DFT results

We ran r²SCAN on fluorite-type PtGa2 (Fm-3m, cubic) (+2% [001] uniaxial strain) and found that its density is 10.62 g/cm^3, its avg. NN distance rNN is 2.571 Å, its min. Pt–1NN distance is 2.571 Å, its longest center-to-vertex distance in the Pt coordination polyhedron is 2.571 Å and its average Poisson strain is -0.906 %.
We ran r²SCAN on orthorhombic BaZn2BiP (F222, orthorhombic) and found that its density is 6.886 g/cm^3, its avg. NN distance rNN is 2.814 Å, its average distance from Bi to its 4 nearest neighbors is 2.788 Å and its average distance from P to its 4 nearest neighbors is 2.788 Å.
We ran r2SCAN+D3(BJ) on RaAl2Br6 (R3) (on the lattice of RaGa2Br6) and found that its avg. NN distance rNN is 2.474 Å and its average of the 4 shortest interatomic distances from the Al site is 2.405 Å.
We ran TASK on tetragonal Mg6CdZnTe8 (P4/mmm, tetragonal) (remark: doubtful) and found that its average DOS within approximately ±0.4 eV of the Fermi level is 0.195 states/eV per atom.
When tetragonal RbF2 (I4/mmm, tetragonal) is calculated with HSE06, the lowest optical phonon frequency at Γ (imaginary shown as negative) is -46.31 1/cm.
When tetragonal VCu (P4/nmm, tetragonal) (at p = 16 GPa) is calculated with GGA-PBEsol (remark: without LO-TO splitting), the highest Γ-point phonon frequency is 298 1/cm.
When tetragonal Ni2Co3 (I4/mmm, tetragonal) is calculated with PET-OMat-S (machine-learned potential), the lowest optical phonon frequency at Γ (imaginary shown as negative) is 172.5 1/cm.
When AsO2 (P21) is calculated with r2SCAN+D3(BJ), the density is 4.000 g/cm^3, the avg. NN distance rNN is 1.686 Å, the cell length a is 5.871 Å, the length of lattice vector b is 8.874 Å, the cell length c is 7.246 Å and the ∠(a, c) of the conventional cell is 109.8 °.
We ran LDA on orthorhombic Sr2PtZn (Amm2, orthorhombic) and found that its average DOS within approximately ±0.2 eV of the Fermi level is 0.553 states/eV per atom, its mean Fermi velocity ⟨vF⟩ is 4.768 10⁵ m/s and its relative total energy (R3m phase taken as zero) is 3.65 meV atom⁻¹.
We ran SCAN on alpha-Ca and found that its average DOS within approximately ±0.2 eV of the Fermi level is 1.161 states/eV per atom, its mean Fermi velocity ⟨vF⟩ is 4.432 10⁵ m/s, its Drude plasma energy ħω_p averaged over directions is 4.618 eV and its product of resistivity and electron mean free path, averaged over directions is 12.73 10⁻¹⁶ Ω m².
We ran r2SCAN+D3(BJ) on rhombohedral In4Se3S (R3m, rhombohedral) ((0001) plane strained biaxially by -1%) and found that its cell length a is 3.945 Å, its cell length c is 50.51 Å, its density is 5.328 g/cm^3, its avg. NN distance rNN is 2.604 Å, its min. S–1NN distance is 2.540 Å and its longest center-to-vertex distance in the S coordination polyhedron is 2.540 Å.
We ran r²SCAN on ScIn2AlN4 (Cmmm) and found that its longest center-to-vertex distance in the N coordination polyhedron is 2.381 Å.
When La2Bi2O4SeS (Pm) is calculated with DD-r2SCANH+SOC, the theoretical energy gap is 3.28 eV.
We ran HSE06 on trigonal TiSi2C3 (P3m1, trigonal) (at p = 5 GPa) and found that its theoretical direct gap Eg,dir is 2.015 eV.
When monoclinic InGa2BN4 (Pm, monoclinic) is calculated with r²SCAN, the density is 6.130 g/cm^3, the avg. NN distance rNN is 1.779 Å, the cell length a is 5.410 Å, the length of lattice vector b is 3.132 Å, the cell length c is 5.490 Å and the ∠(a, c) of the conventional cell is 110.8 °.
We ran vdW-DF2 on Sr2Ir2InSi (P4mm) and found that its volume is 26.1 A^3/atom.